Calculated properties

ωB97M-V/SMD//B3LYP-D4 run on Si–Br bond scission by HF2⁻(aq) in the Si(SiH3)3–Br cluster representing a halogen-etched Si surface, associative attack at 1 molar etchant, with 3 more water molecules included explicitly (remark: this method missed its lab check; rough, as its top isn't a saddle) finished: gas-phase electronic energy component of the Gibbs free energy of activation at 25 °C = -103.5 kJ/mol, solvation contribution to the Gibbs free energy of activation (implicit solvent, 25 °C) = 62.1 kJ/mol, ΔZPE‡ at 25 °C = 7.3 kJ/mol, thermal enthalpy contribution to ΔG‡ at 25 °C = 2.8 kJ/mol, activation entropy term −TΔS‡ at 25 °C = 47.8 kJ/mol
RPBE//rev-vdW-DF2 run on reaction Ru(tmm)(CO)3* → Ru(CO)3* + tmm* on Ru(10-15) precovered with 2.4 tmm per nm², 1.69 nm² cell, tmm: trimethylenemethane (remark: the barrier may be far too high, as the path may not begin at the reactant's lowest pose) finished: E_TS relative to the gas-phase reactant = 1.63 eV
DD-PBE0 on HSE06 geometries run on alpha-quartz silicon dioxide, Hg at the Si position, charge -1, spin 1/2, about C2 symmetry, nucleus: O with 1 Si at 1.58 Å and 1 Hg at 2.20 Å, 2.2 Å from the atom with the most spin, mean of 2 alike finished: ¹⁷O isotropic hyperfine coupling constant = -35.6 MHz, ¹⁷O dipolar hyperfine coupling T (A∥ = a_iso + 2T) = -39.2 MHz, atomic spin population (Voronoi partitioning) = 0.231 electrons
dielectric-dependent r²SCAN hybrid on r²SCAN geometries run on AlN [P63mc], interstitial C at the threading mixed (a+c) dislocation, Burgers vector 1/3⟨11-23⟩, line along [0001], glide plane (1-100), lowest core structure found, one defect per 10.0 Å of line (remark: the same calculation in r2SCAN missed its lab check in Si; may not be converged with the cell's size) finished: E_b to the dislocation (q = 0, E_b > 0 attractive) = 4.69 eV
HSE06 ΔSCF on r²SCAN geometries run on 4H-carborundum, Cl at the C position adjacent to interstitial O, 4H polytype, charge +3, on the C site with 4 Si at 1.88 to 1.90 Å, atom: O with 1 C at 1.43 Å and 1 Si at 1.62 Å, part of the defect (remark: such values missed their lab check) finished: O 1s core-level binding energy shift relative to substitutional O on the C site in charge state +2 = -1.14 eV
ωB97M-V/SMD//B3LYP-D4 with no outer waters run on [Ce(C3H2O4)(OH)(H2O)4]⁺ in aqueous solution, distorted pentagonal bipyramidal, singlet, ligand bound by 2 carboxyl O; ligand, in any protonation state: malonate finished: WBI(Ce–O_carboxyl) = 0.73, Ce–OH Wiberg bond index = 1.28, min. Ce–O(aqua) Wiberg bond order (WBO) = 0.34, max. WBI(Ce–OH2) = 0.38
r²SCAN+rVV10 run on Ge(111) surface with each topmost Ge atom bonded to one H atom, etch step (*Ge)GeH2(OH) → *GeH + GeH(OH)(g) (GeH(OH) leaving), lateral cell size: 1.25 nm² (remark: this method missed its lab check on desorption) finished: reaction energy to separated products = 1.66 eV
RPBE on r²SCAN geometries run on TiN [Fm-3m], Hf migration by the vacancy mechanism, on Ti's site, paired with a vacancy of Ti, rich limits set by the pure elements or spontaneous vacancies, ignoring other compounds (remark: the same calculation in r2SCAN missed its lab check; diffusion in real samples may be far faster) finished: E_a for diffusion, equilibrium c_v, Ti-rich = 6.00 eV, E_a for diffusion, equilibrium c_v, N-rich = 4.24 eV
CCSD(T)//ωB97X-D3(BJ) run on gas-phase proton-transfer reaction HfI4 + PH3 → Hf(PH2)I3 + HI (remark: the same calculation in ωB97M-V missed its lab check on transition metals' reaction enthalpies) finished: ΔH_r(T = 298 K) = 133.5 kJ/mol
r²SCAN with half a core hole run on amorphous indium gallium zinc oxide with an atomic ratio of In:Ga:Zn = 3:1:1, O atom (of those within 4 Å) whose 1s level changes most at an O vacancy (charge +2) (remark: such values missed their lab check; a learned potential made the glass; some sites aren't minima in HSE06; some sites include a lasting rearrangement of the glass) finished: mean O K-edge absorption onset over the 4 sites bonded to 3 In (cross-section threshold 0.25 Mb, 1 eV broadening, calibrated to the measured ZnO peak) = 531.07 eV, mean O K-edge absorption onset over the 4 sites bonded to 4 In (cross-section threshold 0.25 Mb, 1 eV broadening, calibrated to the measured ZnO peak) = 530.96 eV, mean O K-edge NEXAFS onset of the 5 sites having 1 In, 1 Ga and 1 Zn as bonded neighbours (threshold of 0.25 Mb, spectra broadened by 1 eV and calibrated to the experimental peak of ZnO) = 531.44 eV, centroid of the O K-edge X-ray absorption spectrum between 528 and 548 eV, broadened by 1 eV, aligned to the experimental peak of ZnO and averaged over 34 sites = 538.52 eV, center of gravity of the O K-edge absorption spectrum between 528 and 548 eV (broadened by 1 eV, calibrated against the measured peak of ZnO, lowest of 34 sites) = 537.78 eV, highest O K-edge XAS centroid among 34 sites (528–548 eV window, 1 eV broadening, aligned to the experimental peak of ZnO) = 539.11 eV
r²SCAN run on MgZnO2, Pmc2₁ phase, with 6.25% of O replaced by F (2.6 × 10^21 cm^-3), ordered alloy, periodic array of neutral dopants, site beside 2 Mg and 2 Zn, at the undoped r2SCAN lattice, a competing form, moved to the site beside 2 Mg and 2 Zn, site symmetry m (remark: not checked against measurements) finished: energy relative to the preferred form with site symmetry m = 0.03 eV, average first-shell distance around fluorine = 2.133 Å, smallest first-neighbour distance around fluorine = 1.980 Å, length of the longest bond between fluorine and its nearest neighbours = 2.317 Å, displacement Δr of F relative to the host lattice site = 0.10 Å
harmonic transition-state theory on r²SCAN+rVV10//rev-vdW-DF2 run on the reaction Ir(C2H4)2(acac)* → Ir(C2H4)2* + acac* on Ir(111) precovered with 7.4 O per nm², 1.61 nm² cell, acac: acetylacetonate (remark: the same calculation in rev-vdW-DF2 missed its lab check on clean surfaces' barriers; may be too fast, as any rise to the separated fragments isn't counted) finished: base-10 logarithm of the forward reaction rate constant in s⁻¹ at 200 °C = 4.2, base-10 logarithm of the forward reaction rate constant in s⁻¹ at 300 °C = 6.2, base-10 logarithm of the forward reaction rate constant in s⁻¹ at 400 °C = 7.7, log10 γ (reaction probability per gas-phase collision with the surface, no blocking by the layer, 300 °C) = 0.0